First-principles data

Rh5In6 in Immm by r2SCAN meta-GGA → lattice constant a 4.545 Å, lattice constant b 6.253 Å, lattice constant c 13.63 Å
diiridium trisulfide in #60, Pb_Ir defect, 1 in 16 by r2SCAN meta-GGA → lattice constant a 8.591 Å, lattice constant b 6.077 Å, lattice constant c 6.236 Å, mean distance from the doped site to its 6 nearest neighbours 2.641 Å, change in volume per atom 3.019 %
Ni2AgIn3 in #65, Zn_Ag defect, 1 in 6 by r2SCAN meta-GGA → lattice constant a 5.574 Å, lattice constant b 9.067 Å, lattice constant c 4.417 Å, mean distance from the doped site to its 10 nearest neighbours 2.728 Å, change in volume per atom -0.669 %
Ti5Sn3 in #193, As_Sn defect, 16.7% As by r2SCAN meta-GGA → lattice constant a 7.972 Å, lattice constant c 5.387 Å, mean distance from the doped site to its 11 nearest neighbours 2.828 Å, change in volume per atom -2.786 %